Fe6Ge2Si [P-62m] | r2SCAN | mean on-site force constant Φ_ii of Fe 147 N/m | mean on-site force constant Φ_ii of Ge 179 N/m | mean on-site force constant Φ_ii of Si 259 N/m
Sb2S3 [P21/m], electrons | HSE06+SOC | S at carrier concentration 1e+18 cm⁻³ and T = 300 K -490 uV/K | S at carrier concentration 1e+19 cm⁻³ and T = 300 K -295 uV/K | S at carrier concentration 1e+20 cm⁻³ and T = 300 K -124 uV/K | S at carrier concentration 1e+21 cm⁻³ and T = 300 K -35 uV/K
Mg4Se3S [R3m], electrons | HSE06+SOC | S at carrier concentration 1e+18 cm⁻³ and T = 900 K -449 uV/K | S at carrier concentration 1e+19 cm⁻³ and T = 900 K -256 uV/K | S at carrier concentration 1e+20 cm⁻³ and T = 900 K -106 uV/K
Al5P3S3 [No. 25], T = 300 K | r2SCAN | median speed of the phonons responsible for heat conduction along the easiest heat-flow direction 2.8 km s⁻¹ | median τ_ph (heat carriers, highest-κ direction) 30 ps
Sc2O2(SeO3) [No. 14], T = 600 K | r2SCAN | phonon frequency below which 50% of the heat is carried 58 cm-1 | phonon frequency below which 90% of the heat is carried 298 cm-1
Na3Ca3AlP4 [P63mc] | r2SCAN | distance to the convex hull 0.0 meV atom⁻¹ | atomisation energy per atom 3.45 eV atom⁻¹ | crystallographic density D_x 2.21 g cm⁻³ [measured: Na3Ca3AlP4 (phase not stated): density 2.21 g/cm³ (200 K, hexagonal, X-ray density)]
Sc2Te3 [R-3], holes | HSE06+SOC | S at carrier concentration 1e+18 cm⁻³ and T = 600 K 405 uV/K | S at carrier concentration 1e+19 cm⁻³ and T = 600 K 260 uV/K | S at carrier concentration 1e+20 cm⁻³ and T = 600 K 103 uV/K
HgIn4As4Se [No. 160], T = 300 K | r2SCAN+rVV10 | upper cut-off frequency enclosing 50% of the integrated spectral thermal conductivity κ(ω) for 100 nm grains 53 cm-1 | upper cut-off frequency enclosing 90% of the integrated spectral thermal conductivity κ(ω) for 100 nm grains 114 cm-1
ErPdTl [No. 189] | r2SCAN | upper limit of the phonon spectrum 159 cm-1 | phonon band center 92 cm-1 | Debye temperature from the mean phonon frequency 177 K | max. phononic bandgap width 0 cm-1 | phonon zero-point energy E_ZP 17.2 meV atom⁻¹ | c_V(298 K) 0.154 J/g·K
Cu2BeSiTe4 [No. 121] | r2SCAN+rVV10 | rms vibrational amplitude of copper in the c direction at 298 K 0.115 Å | 298 K rms displacement ⟨u_⊥c²⟩^(1/2) of copper atoms 0.118 Å | rms vibrational amplitude of beryllium in the c direction at 298 K 0.111 Å | 298 K rms displacement ⟨u_⊥c²⟩^(1/2) of beryllium atoms 0.112 Å | rms vibrational amplitude of silicon in the c direction at 298 K 0.093 Å | 298 K rms displacement ⟨u_⊥c²⟩^(1/2) of silicon atoms 0.094 Å
MgPtF6 [No. 148] | r2SCAN | ε_s 4.5
ZrPdGe [No. 62], p-type conduction | HSE06+SOC | maximum S²σ/τ at room temperature 6.7 ×10¹⁰ W/(m K² s) | maximum S²σ/τ at 600 K 17 ×10¹⁰ W/(m K² s) | maximum S²σ/τ at 900 K 20 ×10¹⁰ W/(m K² s)
Y3RhAu2In3 [P-62m] | PBEsol+SOC | intrinsic resistivity at 300 K 58.0 μΩ-cm
full-Heusler Ba2AuSb, T = 300 K | r2SCAN+rVV10 | lattice thermal conductivity 0.62 W/(m·K) | k_L (no isotope scattering) 0.62 W/(m·K) | polycrystalline lattice thermal conductivity (100 nm grain size) 0.52 W/(m·K) | lattice component of thermal diffusivity 0.52 mm²/s | C_V per unit volume 1.19 MJ/(m³ K) | specific-heat-weighted anharmonic phonon linewidth in percent of frequency 7.3
Ruddlesden-Popper Ba3Zr2S7 [No. 139] | HSE06+SOC | intrinsic carrier concentration at 600 K 6.1e+14 cm^-3 | intrinsic carrier concentration at 900 K 6.6e+16 cm^-3
Ba2SrTe3 [No. 164], electron carriers | HSE06+SOC | maximum S²σ/τ at room temperature 10 ×10¹⁰ W/(m K² s) | maximum S²σ/τ at 600 K 28 ×10¹⁰ W/(m K² s) | maximum S²σ/τ at 900 K 48 ×10¹⁰ W/(m K² s)